{"compound": "nitrogen dangling bond with two Si neighbours and one Ga neighbour plus an added F atom, near the interface of Si3N4 grown on the polar faces of GaN", "system": "interface 1 between GaN (Ga face, (0001)) and amorphous Si3N4, 1.1 Å into the Si3N4", "method": "TASK", "remark": "one site in one model; shallow levels aren't counted; a lower structure may be missing; the passivant doesn't stay bonded at the defect; the defect moves or rebonds away from this site", "stable defect charge at EF − EV = 0, with EV that of GaN [e]": -1, "thermodynamically stable charge state at EF = E_CBM in GaN [e]": -2}